Relaxed structures from a DFT study of CuCl adsorbed on Al-terminated θ-CuAl2(001) precovered with 19.2 H per nm²

They can include metastable forms and reference structures, such as a clean host or a free molecule. Learned potentials proposed many of the starting structures, and made any amorphous part.

A slab (Al64ClCu25H28), relaxed in rev-vdW-DF2 with the first 48 atoms held:
118
Lattice="12.0884 0 0 0 12.0884 0 0 0 22.5" pbc="T T F"
Al 3.979 0.957 6
Al 10.023 0.957 6
Al 0.957 2.065 6
Al 7.001 2.065 6
Al 5.088 3.979 6
Al 11.132 3.979 6
Al 2.065 5.088 6
Al 8.11 5.088 6
Al 3.979 7.001 6
Al 10.023 7.001 6
Al 0.957 8.11 6
Al 7.001 8.11 6
Al 5.088 10.023 6
Al 11.132 10.023 6
Al 2.065 11.132 6
Al 8.11 11.132 6
Cu 0 0 7.218
Cu 6.044 0 7.218
Cu 3.022 3.022 7.218
Cu 9.066 3.022 7.218
Cu 0 6.044 7.218
Cu 6.044 6.044 7.218
Cu 3.022 9.066 7.218
Cu 9.066 9.066 7.218
Al 2.065 0.957 8.435
Al 8.11 0.957 8.435
Al 5.088 2.065 8.435
Al 11.132 2.065 8.435
Al 0.957 3.979 8.435
Al 7.001 3.979 8.435
Al 3.979 5.088 8.435
Al 10.023 5.088 8.435
Al 2.065 7.001 8.435
Al 8.11 7.001 8.435
Al 5.088 8.11 8.435
Al 11.132 8.11 8.435
Al 0.957 10.023 8.435
Al 7.001 10.023 8.435
Al 3.979 11.132 8.435
Al 10.023 11.132 8.435
Cu 0 0 9.653
Cu 6.044 0 9.653
Cu 3.022 3.022 9.653
Cu 9.066 3.022 9.653
Cu 0 6.044 9.653
Cu 6.044 6.044 9.653
Cu 3.022 9.066 9.653
Cu 9.066 9.066 9.653
Al 4.157 1.146 10.9
Al 0.973 2.047 10.91
Al 7.008 2.059 10.855
Al 5.066 4.003 10.888
Al 11.114 3.997 10.909
Al 7.904 4.878 10.939
Al 10.231 7.193 10.948
Al 7.027 8.087 10.897
Al 5.082 10.031 10.872
Al 1.856 10.925 10.948
Al 7.894 10.936 10.908
Al 10.248 1.204 10.951
Al 1.849 4.847 10.957
Al 4.223 7.218 10.955
Al 1.197 7.866 10.964
Al 10.902 10.256 10.955
H 2.998 6.072 11.214
H 0.008 9.066 11.169
H 9.101 12.073 11.242
H 9.066 6.041 11.272
H 3.01 12.082 11.311
Cu 6.032 0.012 12.146
Cu 12.087 0.014 12.207
Cu 3.023 3.016 12.192
Cu 9.065 3.028 12.193
Cu 0.001 6.019 12.204
Cu 6.053 6.044 12.184
Cu 3.04 9.061 12.207
Cu 9.066 9.051 12.191
Al 7.889 1.229 13.403
Al 4.217 10.846 13.425
Al 1.788 1.207 13.49
Al 4.789 1.869 13.508
Al 7.26 4.259 13.543
Al 4.231 4.847 13.457
Al 10.293 4.814 13.503
Al 7.857 7.239 13.488
Al 1.799 7.251 13.547
Al 10.871 7.824 13.539
H 12.083 9.072 13.531
Al 7.312 10.179 13.461
Al 1.233 10.285 13.546
Al 10.297 10.875 13.538
H 3.047 0.018 13.613
Al 10.874 1.801 13.564
H 6.138 2.935 13.603
H 12.062 3.039 13.588
Al 1.219 4.227 13.556
H 3.033 6.066 13.573
H 9.085 6.051 13.583
Al 4.829 7.826 13.553
H 5.979 9.111 13.601
H 9.029 12.032 13.579
Cu 6.159 11.964 14.723
H 7.361 1.167 14.99
H 1.394 1.597 14.986
H 4.664 4.515 14.955
H 10.622 4.452 15.022
H 1.431 7.64 15.046
H 7.473 7.662 14.983
H 4.813 10.805 14.985
H 10.456 1.434 15.057
H 1.615 4.592 15.055
H 7.625 4.574 15.061
H 4.479 7.503 15.073
H 10.51 7.51 15.056
H 10.61 10.491 15.052
H 1.593 10.635 15.058
H 7.339 10.734 15.056
Cl 4.517 1.593 15.671

A slab (Al64ClCu25H28), relaxed in rev-vdW-DF2 with the first 48 atoms held:
118
Lattice="12.0884 0 0 0 12.0884 0 0 0 22.5" pbc="T T F"
Al 3.979 0.957 6
Al 10.023 0.957 6
Al 0.957 2.065 6
Al 7.001 2.065 6
Al 5.088 3.979 6
Al 11.132 3.979 6
Al 2.065 5.088 6
Al 8.11 5.088 6
Al 3.979 7.001 6
Al 10.023 7.001 6
Al 0.957 8.11 6
Al 7.001 8.11 6
Al 5.088 10.023 6
Al 11.132 10.023 6
Al 2.065 11.132 6
Al 8.11 11.132 6
Cu 0 0 7.218
Cu 6.044 0 7.218
Cu 3.022 3.022 7.218
Cu 9.066 3.022 7.218
Cu 0 6.044 7.218
Cu 6.044 6.044 7.218
Cu 3.022 9.066 7.218
Cu 9.066 9.066 7.218
Al 2.065 0.957 8.435
Al 8.11 0.957 8.435
Al 5.088 2.065 8.435
Al 11.132 2.065 8.435
Al 0.957 3.979 8.435
Al 7.001 3.979 8.435
Al 3.979 5.088 8.435
Al 10.023 5.088 8.435
Al 2.065 7.001 8.435
Al 8.11 7.001 8.435
Al 5.088 8.11 8.435
Al 11.132 8.11 8.435
Al 0.957 10.023 8.435
Al 7.001 10.023 8.435
Al 3.979 11.132 8.435
Al 10.023 11.132 8.435
Cu 0 0 9.653
Cu 6.044 0 9.653
Cu 3.022 3.022 9.653
Cu 9.066 3.022 9.653
Cu 0 6.044 9.653
Cu 6.044 6.044 9.653
Cu 3.022 9.066 9.653
Cu 9.066 9.066 9.653
Al 6.976 2.053 10.85
Al 3.977 0.972 10.863
Al 10.176 1.131 10.862
Al 0.997 2.061 10.89
Al 5.065 3.985 10.883
Al 11.116 4.006 10.89
Al 1.859 4.858 10.935
Al 7.895 4.879 10.927
Al 4.197 7.21 10.936
Al 10.211 7.162 10.924
Al 1.144 7.94 10.929
Al 6.994 8.085 10.866
Al 5.048 10.052 10.866
Al 7.851 10.923 10.891
Al 2.066 11.134 10.885
Al 10.881 10.316 11.014
H 2.995 6.069 11.245
H 12.009 9.08 11.241
H 9.063 6.02 11.311
H 9.151 11.942 11.324
Cu 6.008 0.023 12.137
Cu 0.086 0.076 12.155
Cu 3.05 3.023 12.184
Cu 9.063 3.024 12.173
Cu 0.002 6.028 12.201
Cu 6.052 6.061 12.177
Cu 8.991 8.983 12.161
Cu 3.023 9.088 12.176
H 10.109 10.029 12.684
Al 11.014 2.052 13.262
Al 7.932 1.191 13.366
Al 4.253 4.87 13.449
Al 4.195 10.856 13.418
Al 1.87 1.232 13.492
Al 4.821 1.88 13.462
Al 1.291 4.308 13.548
Al 7.265 4.265 13.534
Al 10.281 4.86 13.504
Al 1.8 7.288 13.511
Al 7.83 7.25 13.524
Al 4.81 7.843 13.524
Al 10.881 7.832 13.523
H 12.053 9.094 13.532
Al 7.285 10.174 13.458
Al 1.223 10.284 13.458
H 9.008 11.908 13.543
H 6.163 2.942 13.604
H 2.996 6.048 13.551
H 9.043 6.039 13.587
H 5.967 9.104 13.623
H 3.068 0.021 13.682
H 0.103 3.067 13.827
Al 10.633 11.637 14.006
H 10.612 1.21 14.696
Cu 6.151 11.97 14.712
H 7.441 1.155 14.957
H 1.41 1.503 14.997
H 10.587 4.443 15.017
H 4.667 4.528 14.95
H 4.433 7.51 15.037
H 7.427 7.619 15.026
H 10.424 7.59 15.029
H 1.411 7.669 15.009
H 1.559 10.634 14.982
H 4.81 10.791 14.971
H 1.651 4.623 15.068
H 7.642 4.571 15.051
H 7.322 10.736 15.051
H 10.696 10.641 15.235
Cl 4.598 1.598 15.65

A slab (Al64ClCu25H28), relaxed in rev-vdW-DF2 with the first 48 atoms held:
118
Lattice="12.0884 0 0 0 12.0884 0 0 0 22.5" pbc="T T F"
Al 3.979 0.957 6
Al 10.023 0.957 6
Al 0.957 2.065 6
Al 7.001 2.065 6
Al 5.088 3.979 6
Al 11.132 3.979 6
Al 2.065 5.088 6
Al 8.11 5.088 6
Al 3.979 7.001 6
Al 10.023 7.001 6
Al 0.957 8.11 6
Al 7.001 8.11 6
Al 5.088 10.023 6
Al 11.132 10.023 6
Al 2.065 11.132 6
Al 8.11 11.132 6
Cu 0 0 7.218
Cu 6.044 0 7.218
Cu 3.022 3.022 7.218
Cu 9.066 3.022 7.218
Cu 0 6.044 7.218
Cu 6.044 6.044 7.218
Cu 3.022 9.066 7.218
Cu 9.066 9.066 7.218
Al 2.065 0.957 8.435
Al 8.11 0.957 8.435
Al 5.088 2.065 8.435
Al 11.132 2.065 8.435
Al 0.957 3.979 8.435
Al 7.001 3.979 8.435
Al 3.979 5.088 8.435
Al 10.023 5.088 8.435
Al 2.065 7.001 8.435
Al 8.11 7.001 8.435
Al 5.088 8.11 8.435
Al 11.132 8.11 8.435
Al 0.957 10.023 8.435
Al 7.001 10.023 8.435
Al 3.979 11.132 8.435
Al 10.023 11.132 8.435
Cu 0 0 9.653
Cu 6.044 0 9.653
Cu 3.022 3.022 9.653
Cu 9.066 3.022 9.653
Cu 0 6.044 9.653
Cu 6.044 6.044 9.653
Cu 3.022 9.066 9.653
Cu 9.066 9.066 9.653
Al 2.036 5.028 10.725
Al 10 6.93 10.843
Al 4.15 1.141 10.867
Al 10.206 1.163 10.929
Al 0.932 2.081 10.861
Al 7.004 2.062 10.904
Al 5.115 3.989 10.876
Al 11.084 4.041 10.876
Al 8.058 5.017 10.91
Al 1.15 7.926 10.931
Al 10.887 10.248 10.948
Al 1.83 10.927 10.947
Al 7.867 10.907 10.945
Al 4.257 7.258 10.951
Al 7.244 7.845 10.956
Al 4.853 10.247 10.958
H 6.032 9.041 11.197
H 9.08 12.035 11.248
H 12.084 9.1 11.334
H 3.015 12.061 11.316
H 3.076 6.138 11.385
Cu 3.008 3.004 12.118
Cu 12.082 6.06 12.139
Cu 12.064 0.027 12.24
Cu 8.989 2.981 12.159
Cu 6.063 6.016 12.227
Cu 9.045 9.045 12.19
Cu 3.022 9.074 12.243
Cu 6.039 12.081 12.19
Al 0.981 4.034 12.998
H 10.002 3.678 13.186
Al 10.956 8.025 13.218
Al 4.954 1.79 13.391
Al 4.212 4.853 13.418
Al 1.789 1.146 13.462
Al 7.837 1.19 13.489
Al 10.843 1.883 13.507
Al 7.282 4.228 13.52
Al 1.811 7.248 13.519
Al 7.913 7.213 13.53
Al 7.271 10.267 13.545
H 5.954 3.145 13.631
H 9.03 5.877 13.596
H 3.048 6.082 13.568
Al 4.83 7.825 13.567
H 6.034 9.057 13.58
Al 1.27 10.322 13.557
Al 4.269 10.852 13.556
Al 10.273 10.895 13.559
H 8.961 11.987 13.559
H 3.04 12.085 13.632
H 0.075 9.064 13.734
H 12.076 3.045 13.925
Al 10.632 5.537 14.076
Cu 3.197 2.995 14.643
H 10.627 7.238 14.685
H 10.303 1.505 14.961
H 7.396 1.567 14.979
H 4.393 1.785 14.969
H 1.359 7.387 15.044
H 7.593 7.578 15.049
H 3.996 4.383 15.08
H 7.635 4.484 15.054
H 4.507 7.445 15.082
H 10.605 10.497 15.066
H 4.63 10.577 15.084
H 7.59 10.602 15.067
H 1.563 10.656 15.087
H 10.849 4.722 15.419
Cl 1.564 1.675 15.655

A slab (Al64Cu24H28), relaxed in rev-vdW-DF2 with the first 48 atoms held:
116
Lattice="12.0884 0 0 0 12.0884 0 0 0 22.5" pbc="T T F"
Al 3.979 0.957 6
Al 10.023 0.957 6
Al 0.957 2.065 6
Al 7.001 2.065 6
Al 5.088 3.979 6
Al 11.132 3.979 6
Al 2.065 5.088 6
Al 8.11 5.088 6
Al 3.979 7.001 6
Al 10.023 7.001 6
Al 0.957 8.11 6
Al 7.001 8.11 6
Al 5.088 10.023 6
Al 11.132 10.023 6
Al 2.065 11.132 6
Al 8.11 11.132 6
Cu 0 0 7.218
Cu 6.044 0 7.218
Cu 3.022 3.022 7.218
Cu 9.066 3.022 7.218
Cu 0 6.044 7.218
Cu 6.044 6.044 7.218
Cu 3.022 9.066 7.218
Cu 9.066 9.066 7.218
Al 2.065 0.957 8.435
Al 8.11 0.957 8.435
Al 5.088 2.065 8.435
Al 11.132 2.065 8.435
Al 0.957 3.979 8.435
Al 7.001 3.979 8.435
Al 3.979 5.088 8.435
Al 10.023 5.088 8.435
Al 2.065 7.001 8.435
Al 8.11 7.001 8.435
Al 5.088 8.11 8.435
Al 11.132 8.11 8.435
Al 0.957 10.023 8.435
Al 7.001 10.023 8.435
Al 3.979 11.132 8.435
Al 10.023 11.132 8.435
Cu 0 0 9.653
Cu 6.044 0 9.653
Cu 3.022 3.022 9.653
Cu 9.066 3.022 9.653
Cu 0 6.044 9.653
Cu 6.044 6.044 9.653
Cu 3.022 9.066 9.653
Cu 9.066 9.066 9.653
Al 4.016 0.993 10.717
Al 7.021 2.042 10.888
Al 0.958 2.051 10.921
Al 5.064 3.999 10.887
Al 11.108 4.005 10.916
Al 1.845 4.858 10.946
Al 7.914 4.892 10.94
Al 7.027 8.086 10.916
Al 5.073 10.025 10.921
Al 7.879 10.911 10.946
Al 10.243 1.202 10.963
Al 4.224 7.221 10.963
Al 10.236 7.214 10.951
Al 1.2 7.869 10.967
Al 10.89 10.267 10.967
Al 1.837 10.903 10.951
H 0.006 9.073 11.15
H 2.995 6.077 11.198
H 9.099 12.061 11.198
H 9.075 6.054 11.254
H 2.97 12.037 11.453
Cu 0.005 0.022 12.211
Cu 3.007 3.023 12.156
Cu 9.056 3.024 12.193
Cu 6.046 6.035 12.193
Cu 12.083 6.026 12.198
Cu 3.044 9.072 12.211
Cu 9.048 9.061 12.198
Cu 6.045 12.073 12.156
Al 5.051 2.029 12.977
Al 1.838 1.228 13.501
Al 7.869 1.199 13.515
Al 1.2 4.237 13.543
Al 7.273 4.252 13.535
Al 4.221 4.847 13.515
Al 10.276 4.822 13.504
H 3.004 6.052 13.52
Al 7.843 7.254 13.504
Al 10.857 7.835 13.546
H 0 9.067 13.515
Al 7.259 10.267 13.544
Al 4.25 10.904 13.501
H 9.073 12.07 13.52
Al 10.871 1.807 13.556
H 0.001 3.014 13.61
H 9.104 6.082 13.552
Al 1.8 7.262 13.553
Al 4.828 7.85 13.557
H 6.036 9.067 13.611
Al 1.229 10.295 13.558
Al 10.284 10.866 13.553
H 3.032 0.01 13.662
H 6.042 3.02 13.916
H 7.538 1.505 15.042
H 1.536 1.641 15.014
H 4.526 4.516 15.042
H 10.641 4.461 15.014
H 1.614 4.611 15.034
H 7.664 4.641 15.032
H 7.484 7.619 15.015
H 4.663 10.602 15.015
H 7.633 10.68 15.035
H 10.478 1.427 15.052
H 4.45 7.457 15.053
H 10.528 7.506 15.066
H 1.427 7.625 15.055
H 10.647 10.493 15.056
H 1.555 10.622 15.08
